1. CaCuO2 in P4/mmm, neutral Cu vacancy, 32-atom cell, from the pure elements: DFT-PBE (remark: doubtful: it includes the strain energy of another functional's geometry) formation enthalpy 1.1 eV
2. rock-salt PbTe in Fm-3m, neutral Te vacancy, 32-atom cell, Te-rich: DFT-PBEsol (remark: doubtful) formation enthalpy 2.0 eV
3. SrZn$_2$Sb$_2$ in P-3m1, neutral H$_{i}$, 30-atom cell, from the pure elements: DFT-PBEsol formation enthalpy 1.1 eV
4. cubic ZrN, neutral Vac$_{Zr}$, 32-atom cell, Zr-rich: PET-MAD-S 1.6 (machine-learned potential) formation enthalpy 2.9 eV